Task: estimate the hybrid DFT (HSE06) result for tetragonal CdPbSe₂ (No. 123).
Answer: calculated band gap 0.0 eV

Q: What does optPBE-vdW give for monoclinic NaPS (No. 11)?
A: The volume is 23 Å³ per atom.

Task: estimate the DFT-PBEsol result for orthorhombic InAl₂P₂N (No. 44).
Answer: volume 18 Å³ per atom

Q: What does DFT (r2SCAN) give for CuZnHgBSe4 (I-4)?
A: The formation energy is -0.4 eV per atom.